First-principles data

According to LDA, a film, in (001) orientation, of Zn3In (about 8 Å thick, with Pb for the outermost In) has a work function of 4.39 eV. According to AM05, a neutral germanium interstitial in tetragonal BeCu2GeTe4 (space group #82) (40-atom cell, from the pure elements) (remark: doubtful: it includes the strain energy of another functional's geometry) has a formation enthalpy of 1.34 eV.